Calculations on CaMo2O2(PO4)2 (C2/c) with HSE06 yield a largest absolute integrated magnetization in any Mo atomic sphere of 1.49 μ_B.